{"compound": "trigonal Cr1 Se1 Te1", "space_group": "P3m1", "system": "freestanding sheet, 3 layers", "method": "rev-vdW-DF2", "density of states within about 0.2 eV of the Fermi level [states/eV per atom]": 0.538, "spin polarisation near the Fermi level [%]": 63.69, "largest spin moment on one atom [μB]": 2.596}